Computed values

Within DFT-HSE06, the •Si≡O3 defect near the interface of SiO2 on Si-strained Si0.75Ge0.25(110) (d_int = 4.3 Å (in a-SiO2, from interface #2)) (remark: one site in one model; one charge is only metastable; this method missed its lab check) is found to have a trap energy ET − EV for the 0/-1 transition, with respect to the Si0.75Ge0.25 valence band of 1.73 eV.